Computed values

diamond (C), interstitial C next to substitutional B (C_i–B_C), charge 0, C1 but nearly Cs symmetry, local vibrational mode: the highest of 2, mainly a stretch of C-C by DFT-r2SCAN → fractional contribution of the defect's carbon atom to the kinetic energy of the mode 0.57, proportion of the vibrational mode's kinetic energy localised on one carbon atom 1.25 Å from the defect's carbon 0.37, proportion of the vibrational mode's kinetic energy localised on one carbon atom 1.35 Å from the defect's carbon 0.05, angle between ⟨111⟩ and the displacement of the defect C atom 21 deg
zinc-blende ZnSe in F-43m, Cl on Se's site next to N on Se's site, charge 0, Cs symmetry, local vibrational mode: the 2nd highest of 4 by DFT-r2SCAN → fractional contribution of the defect's nitrogen atom to the kinetic energy of the mode 0.92, higher of the kinetic energy distribution (KED) fractions for the 2 zinc atoms 1.97 Å from the defect's nitrogen 0.04, mode KE fraction on one Zn at 1.97 Å from defect N (lower of 2 values) 0.04, angle between ⟨110⟩ and the displacement of the defect N atom 1 deg
GaN (gallium nitride), Na-on-Ga substitution (NaGa), charge 0, Cs but nearly C3v symmetry, local vibrational mode: the 3rd highest of 4, in a phonon gap by DFT-r2SCAN → modal KE fraction (N neighbour, 2.21 Å from defect Na) 0.45, modal KE fraction (N neighbour, 2.22 Å from defect Na) 0.30, fractional contribution of the defect's sodium atom to the kinetic energy of the mode 0.14
zinc blende SiGe in F-43m, No. 216, O in an interstitial position next to a P-on-Ge substitution (O_i–P_Ge), an ordered alloy, charge +1, Cs symmetry, local vibrational mode: the 6th highest of 7, in a phonon gap by DFT-r2SCAN → fractional contribution of the defect's phosphorus atom to the kinetic energy of the mode 0.21, largest single-atom fractional contribution to the kinetic energy of the mode among 4 nearby germanium atoms 0.10, fraction of the mode's kinetic energy on a nearby Ge atom (2nd largest contribution among 4 such atoms) 0.10, fraction of the mode's kinetic energy on a Si atom 1.60 Å from the defect's O atom 0.08, fraction of the mode's kinetic energy on a Si atom 2.29 Å from the defect's P atom 0.08, fraction of the mode's kinetic energy on a Ge atom 1.80 Å from the defect's O atom 0.07
AlAs (aluminum arsenide), Te-on-As substitution next to a C-on-As substitution (TeAs–CAs), charge 0, Cs symmetry, local vibrational mode: the 13th highest of 13 found about its light atoms, mostly of atoms other than the defect's C, in a phonon gap by DFT-r2SCAN (remark: further local modes may be missing) → modal KE fraction (Al neighbour, 2.00 Å from defect C) 0.53, modal KE fraction (Al neighbour, 2.03 Å from defect C) 0.08, fraction of the mode's kinetic energy on a nearby Te atom 0.06, fractional contribution of the defect's carbon atom to the kinetic energy of the mode 0.05
alpha-BeO, H in an interstitial position next to a F-on-O substitution (H_i–F_O), charge -2, Cs symmetry, local vibrational mode: the 3rd highest of 3 by DFT-r2SCAN → fractional contribution of the defect's hydrogen atom to the kinetic energy of the mode 0.96, angle of the mode eigenvector to the crystallographic c axis at the defect's hydrogen atom 11 deg
β-Ga2O3 in C2/m, Be on Ga's site next to a vacancy of O, charge -1, at a 6-fold site of Ga and a 3-fold site of O, C1 but nearly Cs symmetry, local vibrational mode: the 2nd highest of 2 by DFT-r2SCAN → fractional contribution of the defect's beryllium atom to the kinetic energy of the mode 0.59, fraction of the mode's kinetic energy on an O atom 1.57 Å from the defect's Be (larger fraction of 2 such atoms) 0.10, mode kinetic energy fraction on O at 1.57 Å from the defect Be atom (lower value of 2 such neighbors) 0.10, modal KE fraction (O neighbour, 1.60 Å from defect Be) 0.07
MgO (magnesium oxide), Mg vacancy next to a N-on-O substitution (VMg–NO), charge +1, Cs symmetry, local vibrational mode: the only one, mainly a stretch of O-N by DFT-r2SCAN → fractional contribution of the defect's nitrogen atom to the kinetic energy of the mode 0.54, modal KE fraction (O neighbour, 1.32 Å from defect N) 0.45, angle between ⟨110⟩ and the displacement of the defect N atom 9 deg
ZnO (zinc oxide), Zn vacancy next to a S-on-O substitution (VZn–SO), charge 0, Cs symmetry, local vibrational mode: the 4th highest of 4 found about its light atoms, in a phonon gap by DFT-r2SCAN → fractional contribution of the defect's sulfur atom to the kinetic energy of the mode 0.46, higher of the kinetic energy distribution (KED) fractions for the 2 zinc atoms 2.35 Å from the defect's sulfur 0.08, mode KE fraction on one Zn at 2.35 Å from defect S (lower of 2 values) 0.07, modal KE fraction (O neighbour, 1.75 Å from defect S) 0.05, angle of the mode eigenvector to the crystallographic c axis at the defect's sulfur atom 61 deg
InP (indium phosphide), H in an interstitial position next to an O-on-P substitution (H_i–O_P), charge +2, Cs symmetry, local vibrational mode: the highest of 5, mainly a stretch of O-H by DFT-r2SCAN (remark: the structure may be metastable in r2SCAN) → fractional contribution of the defect's hydrogen atom to the kinetic energy of the mode 0.94, fractional contribution of the defect's oxygen atom to the kinetic energy of the mode 0.06, angle between ⟨110⟩ and the displacement of the defect H atom 13 deg
zinc-blende GaAs in F-43m, Ga on As's site next to interstitial Li, charge -1, C3v symmetry, local vibrational mode: the 3rd highest of 3, mostly of atoms other than the defect's Li by DFT-r2SCAN (remark: may lie within the host's longitudinal optical band) → fraction of the mode's kinetic energy on a nearby Ga atom 0.40, fraction of the mode's kinetic energy on a Ga atom 2.43 Å from the defect's Li atom 0.36, fractional contribution of the defect's lithium atom to the kinetic energy of the mode 0.05, fraction of the mode's kinetic energy on an As atom 2.55 Å from the defect's Li (largest fraction among 3 such atoms) 0.03, proportion of the vibrational mode's kinetic energy carried by an As neighbour 2.55 Å away from the Li of the defect (2nd greatest share of 3 such neighbours) 0.03, fraction of the mode's kinetic energy on an As atom 2.55 Å from the defect's Li (3rd largest fraction among 3 such atoms) 0.02
3C-SiC in F-43m, interstitial C, 3C polytype, charge 0, D2d symmetry, local vibrational mode: the highest of 2, mainly a stretch of C-C by DFT-r2SCAN (remark: the ground state's spin is unsure) → fractional contribution of the defect's carbon atom to the kinetic energy of the mode 0.50, proportion of the vibrational mode's kinetic energy localised on one carbon atom 1.38 Å from the defect's carbon 0.50, angle between ⟨100⟩ and the displacement of the defect C atom 2 deg
cubic Sc2O3, H in an interstitial position next to a Zr-on-Sc substitution (H_i–Zr_Sc), charge 0, C1 symmetry, local vibrational mode: the 2nd highest of 3 by DFT-r2SCAN → fractional contribution of the defect's hydrogen atom to the kinetic energy of the mode 0.97, angle between ⟨110⟩ and the displacement of the defect H atom 11 deg
2H-WSe2 in P63/mmc, Re on W's site next to interstitial H, 2H polytype, at the measured lattice, charge +1, C2v symmetry, local vibrational mode: the 2nd highest of 3 by DFT-r2SCAN → fractional contribution of the defect's hydrogen atom to the kinetic energy of the mode 0.99, angle of the mode eigenvector to the crystallographic c axis at the defect's hydrogen atom 90 deg
AlN (aluminum nitride), interstitial N next to interstitial N (N_i–N_i), charge +2, Cs symmetry, local vibrational mode: the 4th highest of 4, mostly of atoms other than the defect's N and N, in a phonon gap by DFT-r2SCAN → normalised kinetic energy distribution (KED) weight in the mode for a neighbouring N atom 1.34 Å away from the defect's N 0.21, fraction of the mode's kinetic energy on a nearby N atom 0.18, modal KE fraction (Al neighbour, 1.82 Å from defect N) 0.05, normalised kinetic energy distribution (KED) weight in the mode for a neighbouring N atom 1.37 Å away from the defect's N 0.03
rhombohedral LaAlO3 in R-3c, No. 167, Si-on-Al substitution next to a N-on-O substitution (SiAl–NO), charge +4, C1 symmetry, local vibrational mode: the 5th highest of 5 found about its light atoms by DFT-r2SCAN → fraction of the mode's kinetic energy on an O atom 1.60 Å from the defect's Si (3rd largest fraction among 3 such atoms) 0.04, angle of the mode eigenvector to the crystallographic c axis at the defect's nitrogen atom 64 deg
tetragonal HfSiO4 in I41/amd, No. 141, P-on-Si substitution next to a N-on-O substitution (PSi–NO), charge 0, Cs symmetry, local vibrational mode: the 2nd highest of 2, in a phonon gap by DFT-r2SCAN (remark: may lie within the host's longitudinal optical band) → fractional contribution of the defect's phosphorus atom to the kinetic energy of the mode 0.25, fractional contribution of the defect's nitrogen atom to the kinetic energy of the mode 0.24, fraction of the mode's kinetic energy on an O atom 1.57 Å from the defect's P (largest fraction among 3 such atoms) 0.10, proportion of the vibrational mode's kinetic energy carried by an O neighbour 1.57 Å away from the P of the defect (2nd greatest share of 3 such neighbours) 0.10, fraction of the mode's kinetic energy on an O atom 1.57 Å from the defect's P (3rd largest fraction among 3 such atoms) 0.07, angle of the mode eigenvector to the crystallographic c axis at the defect's phosphorus atom 0 deg
2H-MoS2 in P63/mmc, No. 194, N-on-S substitution next to a F-on-S substitution (NS–FS), 2H polytype, at the measured lattice, charge -1, Cs symmetry, local vibrational mode: the 5th highest of 5, in a phonon gap by DFT-r2SCAN → fractional contribution of the defect's fluorine atom to the kinetic energy of the mode 0.66, fraction of the mode's kinetic energy on a Mo atom 1.99 Å from the defect's N atom 0.07, fraction of the mode's kinetic energy on a Mo atom 1.98 Å from the defect's N atom 0.06, angle of the mode eigenvector to the crystallographic c axis at the defect's fluorine atom 90 deg
cubic Y2O3, Si-on-Y substitution next to a N-on-O substitution (SiY–NO), charge -2, C1 symmetry, local vibrational mode: the highest of 3, mainly a stretch of Si-N by DFT-r2SCAN → fractional contribution of the defect's nitrogen atom to the kinetic energy of the mode 0.69, fractional contribution of the defect's silicon atom to the kinetic energy of the mode 0.28, angle between ⟨100⟩ and the displacement of the defect N atom 14 deg
cubic BAs, C-on-As substitution next to an As antisite on the B site (CAs–AsB), charge -1, C3v symmetry, local vibrational mode: the 2nd highest of 4, mostly of atoms other than the defect's C, 2-fold degenerate, in a phonon gap by DFT-r2SCAN (remark: the cell may be too small; may depend on the cell's size and k-points) → fraction of the mode's kinetic energy on a B atom 1.64 Å from the defect's C atom (largest fraction among 3 such atoms) 0.20, 2nd highest kinetic energy distribution (KED) fraction among the 3 boron atoms 1.64 Å from the defect's carbon 0.18, mode KE fraction on one B at 1.64 Å from defect C (3rd highest of 3 values) 0.14, largest single-atom fractional contribution to the kinetic energy of the mode among 4 nearby boron atoms 0.06, fraction of the mode's kinetic energy on a nearby B atom (2nd largest contribution among 4 such atoms) 0.06, fractional contribution of a nearby boron atom to the kinetic energy of the mode (3rd highest of 4 such contributions) 0.05
GaSb (gallium antimonide), H in an interstitial position next to a Ga antisite on the Sb site (H_i–Ga_Sb), charge -1, Cs but nearly C3v symmetry, local vibrational mode: the 2nd highest of 5, a bend or wag of H across its bonds to Ga and Ga by DFT-r2SCAN (remark: less sure, as it changed much with one k-point) → fractional contribution of the defect's hydrogen atom to the kinetic energy of the mode 0.75, fraction of the mode's kinetic energy on a Ga atom 1.70 Å from the defect's H atom 0.08, fraction of the mode's kinetic energy on a nearby Ga atom 0.06, fraction of the mode's kinetic energy on a Ga atom 1.62 Å from the defect's H atom 0.02, angle between ⟨111⟩ and the displacement of the defect H atom 20 deg